Simulation summary

[r2SCAN+rVV10] GeAs2O7 (P-1): electrons' distance to the next band at their edge = 2.14 eV, holes' least distance to the next band, among the states near their edge = 0.02 eV, hole mass in the lightest direction = 3.24 mₑ, hole mass in the heaviest direction = 20.78 mₑ, distance from the holes' edge to the other spin's = 0.00 eV, holes' distance to the next band at their edge = 0.33 eV
[r2SCAN+rVV10] KTb2I7 (C2/m): electrons' distance to the next band at their edge = 0.08 eV, holes' least distance to the next band, among the states near their edge = 0.00 eV, hole mass in the lightest direction = 6.70 mₑ, distance from the holes' edge to the other spin's = 0.00 eV, holes' distance to the next band at their edge = 0.06 eV
[DFT-r2SCAN] 9R-SiC (R3m): electrons' distance to the next band at their edge = 1.21 eV, holes' least distance to the next band, among the states near their edge = 0.00 eV, hole mass in the lightest direction = 0.94 mₑ, hole mass in the heaviest direction = 1.48 mₑ, distance from the holes' edge to the other spin's = 0.00 eV, holes' distance to the next band at their edge = 0.00 eV; vs expt.: SiC (6H, P63mc): hole mass = 1 m_e
[r2SCAN+rVV10] K4Bi2Si2O7(CO3)2 (R-3m): electrons' distance to the next band at their edge = 0.46 eV, holes' least distance to the next band, among the states near their edge = 0.10 eV, hole mass in the lightest direction = 2.10 mₑ, distance from the holes' edge to the other spin's = 0.00 eV, holes' distance to the next band at their edge = 0.10 eV